At the r2SCAN level, BaTaO3 (Pm-3m, no. 221) shows a smallest principal value of ħω_p of 4.87 eV, an intermediate-to-maximum principal plasma frequency ratio of 1, a planar-surface αs of 38 %, a visible light transmission (VLT) at 10 nm film thickness of 85 %, a quasi-static Q_LSPR (−ε1/ε2) at 633 nm of 1.86 and a R(633 nm) of 61 %.